Simulation summary

| Crystal | Symmetry | Method | ΔH_f [eV atom⁻¹] |
|---|---|---|---|
| Nd4Mg3Co2 | P2/m | r2SCAN meta-GGA | -0.06 |